First-principles data

Crystal; Space group; System; Theory; Vacuum work function [eV]
ThBiSe; P4/nmm; (101) surface, 11.6 Å film; DFT (r2SCAN); 3.94
GaIn₂AsSb₂; Imm2; (010) slab, 13.3 Å film; DFT (PBEsol); 4.48